DFT results

Q: What does r2SCAN on HSE06 geometries give for Hf on Zr's site next to interstitial O in monoclinic ZrO2 (P21/c) (charge +1, spin 1/2, about C1 symmetry, nucleus: Zr with 8 O at 2.07 to 2.58 Å, 2.58 Å from the atom with the most spin) (remark: this charge is never the stable one; the isotropic part is numerically unsure by about 3 MHz; the isotropic part lacks core polarization; in a test radical the isotropic part was over 25% off the all-electron value)?
A: The isotropic hyperfine parameter a for zirconium-91 is 2.95 MHz.

Task: estimate the DD-PBE0 on HSE06 geometries result for Si substituting for Hf paired with N substituting for O in ordered Hf0.5Zr0.5O2 (Pc, No. 7) (polar orthorhombic phase, Hf and Zr in alternate (001) planes, charge +2, spin 1/2, on the O site with 2 Hf and 2 Zr at a mean 2.19 Å, about C1 symmetry, nucleus: Zr with 6 O at 2.00 to 2.17 Å and 1 N at 2.39 Å, 2.39 Å from the atom with the most spin) (remark: the isotropic part is numerically unsure by about 3 MHz; the isotropic part lacks core polarization).
Answer: isotropic hyperfine parameter a for zirconium-91 4.59 MHz